First-principles data

NiTiLa₂O₆ (R3̄)
functional: PBEsol
net magnetization: 0.20 μB per atom

MnPdHf (I4mm)
functional: LDA
net magnetization: 0.00 μB per atom